First-principles data

| crystal | symmetry | system | functional | remark | result | expt. |
|---|---|---|---|---|---|---|
| tetragonal Cu3AsS4 | - | at a pressure of 1.5 GPa | r2SCAN | - | lowest photon energy hν with α ≥ 10 μm⁻¹ 0.828 eV; reflectance (589 nm) 29.41 %; n(589 nm) 3.138; extinction coefficient κ (λ = 589 nm) 0.812; n(193 nm) 2.346; extinction coefficient κ (λ = 193 nm) 1.288 | Cu3AsS4 (enargite, Pmn21) at ambient pressure: refractive index 3.12 (greatest principal value) |
| tungsten oxide WO3 | P6322 | - | PBEsol | doubtful: two programs disagree under PBEsol | lowest photon energy hν with α ≥ 10 μm⁻¹ 1.950 eV; reflectance (589 nm) 38.22 %; n(589 nm) 4.039; extinction coefficient κ (λ = 193 nm) 0.734 | WO3 (P21/c): refractive index 2.5 (single crystal, 298 K, mean of principal indices, modified Chaulnes method) |
| CaSnO3 | R-3 | +2.25% shear strain between [1-100] and [11-20] | r²SCAN+rVV10 | - | lowest photon energy hν with α ≥ 10 μm⁻¹ 4.736 eV; reflectance (589 nm) 9.989 %; n(589 nm) 1.924; extinction coefficient κ (λ = 589 nm) 0.000; n(193 nm) 2.091; extinction coefficient κ (λ = 193 nm) 0.458 | - |
| IrAsTe | Pca21 | -1.5% uniaxial strain along [010] | TASK | - | lowest photon energy hν with α ≥ 10 μm⁻¹ 2.209 eV; reflectance (589 nm) 43.56 %; n(589 nm) 4.868; extinction coefficient κ (λ = 589 nm) 0.267; n(193 nm) 2.000; extinction coefficient κ (λ = 193 nm) 2.649 | - |